Within LAK, cubic Au₅Ca [F4̄3m, cubic] (crystal structure from r2SCAN) is found to have a ρ₀λ product (constant mean free path approximation) of 20.1 ×10⁻¹⁶ Ω m².

Within r²SCAN, orthorhombic In₁₁Sr₃ [Immm, orthorhombic] (r2SCAN-relaxed structure, a < b < c) is found to have a (ρ₀λ)_a, constant mean free path of 19.0 ×10⁻¹⁶ Ω m², a (ρ₀λ)_b, constant mean free path of 24.8 ×10⁻¹⁶ Ω m², a ρ₀λ product along c (constant mean free path approximation) of 20.5 ×10⁻¹⁶ Ω m² and a constant-mean-free-path ρλ (harmonic mean over the three principal axes) of 21.2 ×10⁻¹⁶ Ω m².

ScRu6P4 [P-6m2] (r2SCAN structure) was studied in HSE, where its (ρ₀λ)_a, constant mean free path equals 50.3 ×10⁻¹⁶ Ω m², its ρ₀λ product along c (constant mean free path approximation) equals 9.49 ×10⁻¹⁶ Ω m² and its constant-mean-free-path ρλ (harmonic mean over the three principal axes) equals 20.7 ×10⁻¹⁶ Ω m².

orthorhombic Sc₄BCl₆ [Pbam, orthorhombic] (at the r2SCAN equilibrium geometry, lattice constants ordered c < a < b) was studied in HSE, where its (ρ₀λ)_a, constant mean free path equals 416 ×10⁻¹⁶ Ω m², its (ρ₀λ)_b, constant mean free path equals 388 ×10⁻¹⁶ Ω m², its ρ₀λ product along c (constant mean free path approximation) equals 23.1 ×10⁻¹⁶ Ω m² and its constant-mean-free-path ρλ (harmonic mean over the three principal axes) equals 62.1 ×10⁻¹⁶ Ω m².

LaOs4B4 [P42/n] (r2SCAN structure) was studied in GGA-PBEsol, where its (ρ₀λ)_a, constant mean free path equals 23.7 ×10⁻¹⁶ Ω m², its ρ₀λ product along c (constant mean free path approximation) equals 16.2 ×10⁻¹⁶ Ω m² and its constant-mean-free-path ρλ (harmonic mean over the three principal axes) equals 20.5 ×10⁻¹⁶ Ω m².

tetragonal Ru₂LaP₂ [I4/mmm, tetragonal] (crystal structure from r2SCAN) was studied in r²SCAN, where its (ρ₀λ)_a, constant mean free path equals 18.1 ×10⁻¹⁶ Ω m², its ρ₀λ product along c (constant mean free path approximation) equals 9.21 ×10⁻¹⁶ Ω m² and its constant-mean-free-path ρλ (harmonic mean over the three principal axes) equals 13.7 ×10⁻¹⁶ Ω m².

YNiGa2 [Cmcm] (r2SCAN structure, axes a < c < b) was studied in r²SCAN, where its (ρ₀λ)_a, constant mean free path equals 11.9 ×10⁻¹⁶ Ω m², its (ρ₀λ)_b, constant mean free path equals 21.6 ×10⁻¹⁶ Ω m², its ρ₀λ product along c (constant mean free path approximation) equals 25.4 ×10⁻¹⁶ Ω m² and its constant-mean-free-path ρλ (harmonic mean over the three principal axes) equals 17.7 ×10⁻¹⁶ Ω m².

tetragonal dinickel boride [I4/mcm, tetragonal] (crystal structure from r2SCAN) was studied in GGA-PBEsol, where its (ρ₀λ)_a, constant mean free path equals 9.21 ×10⁻¹⁶ Ω m², its ρ₀λ product along c (constant mean free path approximation) equals 5.85 ×10⁻¹⁶ Ω m² and its constant-mean-free-path ρλ (harmonic mean over the three principal axes) equals 7.73 ×10⁻¹⁶ Ω m².

orthorhombic Sn₄Pd [Ccce, orthorhombic] (at the r2SCAN equilibrium geometry, lattice constants ordered c < a < b) was studied in r2SCAN+SOC, where its (ρ₀λ)_a, constant mean free path equals 19.7 ×10⁻¹⁶ Ω m², its (ρ₀λ)_b, constant mean free path equals 22.6 ×10⁻¹⁶ Ω m², its ρ₀λ product along c (constant mean free path approximation) equals 19.5 ×10⁻¹⁶ Ω m² and its constant-mean-free-path ρλ (harmonic mean over the three principal axes) equals 20.5 ×10⁻¹⁶ Ω m².

Within r2SCAN+SOC, beta-lithium aluminide (remark: not checked against measurements) is found to have a ρ₀λ product (constant mean free path approximation) of 42.1 ×10⁻¹⁶ Ω m².

Within LAK, orthorhombic CuTiSi [Pnma, orthorhombic] (at the r2SCAN equilibrium geometry, lattice constants ordered b < a < c) is found to have a (ρ₀λ)_a, constant mean free path of 13.2 ×10⁻¹⁶ Ω m², a (ρ₀λ)_b, constant mean free path of 23.1 ×10⁻¹⁶ Ω m², a ρ₀λ product along c (constant mean free path approximation) of 23.4 ×10⁻¹⁶ Ω m² and a constant-mean-free-path ρλ (harmonic mean over the three principal axes) of 18.5 ×10⁻¹⁶ Ω m².

hexagonal InAuLa [P6̄2m, hexagonal] (crystal structure from r2SCAN) was studied in GGA-PBEsol, where its (ρ₀λ)_a, constant mean free path equals 41.6 ×10⁻¹⁶ Ω m², its ρ₀λ product along c (constant mean free path approximation) equals 15.8 ×10⁻¹⁶ Ω m² and its constant-mean-free-path ρλ (harmonic mean over the three principal axes) equals 26.9 ×10⁻¹⁶ Ω m².

YIr4B4 [P42/n] (r2SCAN structure) was studied in LAK, where its (ρ₀λ)_a, constant mean free path equals 57.1 ×10⁻¹⁶ Ω m², its ρ₀λ product along c (constant mean free path approximation) equals 15.7 ×10⁻¹⁶ Ω m² and its constant-mean-free-path ρλ (harmonic mean over the three principal axes) equals 30.4 ×10⁻¹⁶ Ω m².

Within TASK, tetragonal Cu₂Sc [I4/mmm, tetragonal] (remark: not checked against measurements) is found to have a (ρ₀λ)_a, constant mean free path of 13.5 ×10⁻¹⁶ Ω m², a ρ₀λ product along c (constant mean free path approximation) of 16.3 ×10⁻¹⁶ Ω m² and a direction-averaged ρ₀λ product (constant mean free path approximation) of 14.3 ×10⁻¹⁶ Ω m².

Within GGA-PBEsol, orthorhombic Al₁₁La₃ [Immm, orthorhombic] (r2SCAN-relaxed structure, a < b < c) is found to have a (ρ₀λ)_a, constant mean free path of 25.5 ×10⁻¹⁶ Ω m², a (ρ₀λ)_b, constant mean free path of 23.4 ×10⁻¹⁶ Ω m², a ρ₀λ product along c (constant mean free path approximation) of 24.2 ×10⁻¹⁶ Ω m² and a constant-mean-free-path ρλ (harmonic mean over the three principal axes) of 24.3 ×10⁻¹⁶ Ω m².

Within GGA-PBEsol, B2 ScAl [Pm-3m] (r2SCAN structure) is found to have a ρ₀λ product (constant mean free path approximation) of 19.7 ×10⁻¹⁶ Ω m².